Simulation summary

* K2NiF4-type La2NiO4, NSP calculation: DFT-r2SCAN formation energy -2.88 eV per atom
* hübnerite (MnWO4): r2SCAN+U+rVV10 density 7.31 g/cm³, energy above competing phases -106 meV/atom [lab value: density = 7.2 g/cm³ (monoclinic, 298 K)]
* W-Fe compound W6Fe7 (R-3m, rhombohedral), (01-12) facet: DFT-r2SCAN surface energy 3.00 J/m²
* ZnZr8N4 (zinc zirconium nitride) (I4/m, tetragonal), (310) facet: DFT-PBEsol surface energy 1.82 J/m²
* Ta-Pt compound TaPt4 (I4/m, tetragonal): DFT-r2SCAN formation energy -0.60 eV per atom
* K2Nb3Se6 (potassium niobium selenide) (Amm2, orthorhombic): DFT-r2SCAN volume 24.6 Å³ per atom
* InTaSe2 (indium tantalum selenide) (P-6m2, hexagonal): HSE06 with spin-orbit coupling narrowing of HSE06's band gap by spin-orbit coupling 0.00 eV
* Hf4BN3 (Pm-3m, cubic): r2SCAN+rVV10 bulk modulus 255 GPa
* AgGaTeSe (I212121, orthorhombic), interstitial O: r2SCAN+rVV10, against HSE06's band edges defect's acceptor level, above the valence-band top 1.12 eV, defect's deepest level, from the nearer band edge 0.20 eV
* Y2Zr3Si4 (yttrium zirconium silicide) (P21/c, monoclinic): DFT-r2SCAN formation energy -0.94 eV per atom
* NdCuS2 (neodymium copper sulfide) (P21/c, monoclinic): DFT-HSE06 (remark: 4f levels left out) calculated band gap 2.15 eV
* ScMn2B2 (I4/mmm): DFT-r2SCAN formation energy -0.49 eV per atom
* Gd3ONSe2 (C2/m, monoclinic): DFT-r2SCAN formation energy -2.51 eV per atom
* LaVO3 (Pnma): r2SCAN+U formation energy -3.27 eV per atom
* VO(PO4) (P4/nmm, tetragonal), (001) facet: the study of adsorption in HSE06 (starting from r2SCAN's structures) adsorption energy of CO by HSE06 -0.17 eV
* HgZnSe2 (R3m): DFT-r2SCAN density 6.78 g/cm³, energy above competing phases 35 meV/atom, cohesive energy 2.27 eV/atom